At the r2SCAN+rVV10 shifted to the HSE06 gap level, rubidium bismuth bromide (Rb3Bi2Br9) in P21/c shows a refractive index at long wavelengths of 2.02, an electronic permittivity of 4.06, a refractive index at 589 nm of 2.12, a birefringence at long wavelengths of 0.013, a birefringence at 589 nm of 0.014 and a Abbe number of 12.

According to r2SCAN+U shifted to the HSE06 gap, Na2Ni(PO4)F in P21/c has an onset of direct absorption at 1 per μm of 5.82 eV, a computed onset above band gap of 0.22 eV, an onset of direct absorption at 10 per μm of 6.11 eV, a direct absorption at 589 nm of 0.00 per μm and an efficiency of an ideal solar cell 0.5 μm thick by direct absorption of 0.0 %.

According to r²SCAN, Pd3PtTe in C2/m has a formation energy of -0.1 eV/atom.

According to r²SCAN, the Ba-Pd-Ga-Sn compound Ba2Pd6GaSn in C2/m has an interband ε2 (0.5 eV) of 39, an interband ε2 (0.75 eV) of 30, an interband ε2 (1 eV) of 21, an interband ε2 (1.25 eV) of 19, an interband ε2 (1.5 eV) of 18 and an interband ε2 (2 eV) of 18.

According to r2SCAN+rVV10, BaCaCdSb2 in Cmc21 has a bulk modulus of 39 GPa.

At the r2SCAN+U+rVV10 level, potassium chromium tin bromide (KCrSn2Br8) in P-1 shows an electrons per atom (filled shells, K 3p) of 6.0, a band centre from the valence band top (filled shells, K 3p) of -12.77 eV, an electrons per atom (filled shells, Cr 3d) of 4.5, a band centre from the valence band top (filled shells, Cr 3d) of -2.56 eV, an electrons per atom (filled shells, Sn 5s) of 1.9 and a band centre from the valence band top (filled shells, Sn 5s) of -4.82 eV.

At the r²SCAN level, rubidium praseodymium chromium oxide (RbPrCr2O8) in P-3m1 shows an electrons per atom (filled shells, O 2p) of 4.7 and a band centre from the valence band top (filled shells, O 2p) of -1.75 eV.

According to r2SCAN+rVV10 shifted to the HSE06 gap, AlGaZnTeSe3 in P1 has a refractive index at long wavelengths of 2.59, an electronic permittivity of 6.73, a refractive index at 589 nm of 2.80, a birefringence at long wavelengths of 0.033, a birefringence at 589 nm of 0.062 and an onset of direct absorption at 1 per μm of 2.78 eV.

At the r²SCAN level, sodium samarium bismuth sulfide (Na2SmBiS4) in P2/m shows a formation energy of -1.5 eV/atom.

According to HSE, AmMg2FeH8 in P-3m1 has a computed band gap of 0.4 eV.

According to r²SCAN, thallium magnesium rhodium fluoride (Tl2MgRh3F12) in R-3m has a site moments (Rh) of 0.25 μB.

According to r²SCAN, barium iridium boride (Ba7Ir12B12) in R-3m has a shear modulus of 46.1 GPa, a Young's modulus of 122 GPa, a Poisson ratio of 0.32, a density of 9.91 g/cm³, a hydrostatic bulk modulus of 115 GPa and a universal anisotropy index of 1.5.